Simulation summary

At the r2SCAN ΔSCF on r2SCAN+rVV10 geometries level, a Br atom (in Br3Hf; bonded to Hf, and to Hf of the surface; Br-Hf 2.75 Å, Br-surface Hf 2.88 Å) of the adsorbed product of the step O-H* + HfBr4 → O-HfBr3* + HBr on hydroxylated monoclinic HfO2(-111), with 2.3 terminal OH and 2.3 bridging OH per nm² (coverage 0.76 per nm²) (remark: its lab check passed, but had no case like this; the product may have lower forms) shows a binding energy E_b of the bromine 3d5/2 level with respect to the vacuum level of the surface without adsorbates (calibrated to one measured line) of 73.72 eV.